First-principles data

At the MACE-MPA-0 (machine-learned potential) level, Sn2Pd4MgSr (R-3m) shows a formation enthalpy of -0.68 eV/atom.